Calculated properties

DD-r2SCAN + one-dimensional multiphonon theory with HSE06 coupling gives the vacancy-Cl pair (v_C–Cl_C) in 4H-CSi (C_k–C_k site pair, M(q = +3) = 0 μ_B, M(q = +2) = 1 μ_B, with the q = +3 state metastable) (remark: the repulsion is overstated; such values missed their lab check badly, and real capture can be far faster) a direct multiphonon capture cross-section at 300 K (hole capture at charge +2) of 9.1e-21 cm².
DD-r2SCAN gives substitutional S (S_Ge) in Ge (spin-polarized, total moment 1 μB at charge state +1 and 0 μB at charge state 0) (remark: it has rearranged away from the named sites; the carrier changes its orbital on the way; one vibration describes it poorly; such barriers missed their lab check, and real ones can be far lower) a classical capture barrier from the configuration-coordinate curves (hole capture at charge 0) of 0.02 eV.
LC-ωPBE-D3(BJ)/SMD//B3LYP-D4 with no outer waters and a literature proton hydration energy gives the aqueous equilibrium [NiCl3(H2O)3]⁻ ⇌ [NiCl3(OH)(H2O)]²⁻ + H2O + H⁺ (remark: the same calculation in ωB97M-V/SMD missed its lab check; the method's mean absolute error on like measurements is 4.1 log units; a species may have a lower form) a pKa at 25 °C of 16.9.
rev-vdW-DF2 gives the (100) surface of Mo3Al [Pm-3n] (outer planes as cut: AlMo2/Mo/AlMo2/Mo at depths of 0.0/1.2/2.5/3.7 Å) (remark: not checked against measurements) a work function of 4.82 eV.